First-principles data

Task: estimate the r2SCAN result for Zr₂NiZn₃ (#194).
Answer: formation energy per atom -0.3 eV/atom

Task: estimate the r2SCAN result for the Os_Fe defect in δ-FeAl₃Si₂ (#60) (1 in 4).
Answer: substitution energy E_sub -0.9 eV

Task: estimate the HSE06 result for SrPdSb (I41md) (remark: doubtful: it includes the strain energy of another functional's geometry).
Answer: formation energy per atom -1.1 eV/atom

Task: estimate the PBEsol result for KSbSSe (#8).
Answer: volume 27 Å3/atom